{"compound": "Mg4TiV3P16O48", "space_group": "P-1, No. 2", "method": "r2SCAN+U", "shear modulus [GPa]": 43, "Young's modulus [GPa]": 107}
{"compound": "LaNb7O12", "space_group": "P2_1/c, No. 14", "method": "r²SCAN", "shear modulus [GPa]": 96, "Young's modulus [GPa]": 244}
{"compound": "MgIn9", "space_group": "R-3m", "method": "r2SCAN+rVV10", "shear modulus [GPa]": 4, "Young's modulus [GPa]": 12}
{"compound": "CsKNa2Li12Si4O16", "space_group": "I4/m", "method": "r²SCAN", "shear modulus [GPa]": 43, "Young's modulus [GPa]": 108}
{"compound": "Mn16Ni3ZnBi8", "space_group": "P422", "method": "r²SCAN", "shear modulus [GPa]": 31, "Young's modulus [GPa]": 79}
{"compound": "Ta8Nb8InSe6S", "space_group": "Cm, No. 8", "method": "r2SCAN+rVV10", "shear modulus [GPa]": 62, "Young's modulus [GPa]": 155}
{"compound": "TiWC2", "space_group": "I41/amd", "method": "r²SCAN", "shear modulus [GPa]": 226, "Young's modulus [GPa]": 553}
{"compound": "ZrGeO3", "space_group": "R-3, No. 148", "method": "r²SCAN", "shear modulus [GPa]": 20, "Young's modulus [GPa]": 51}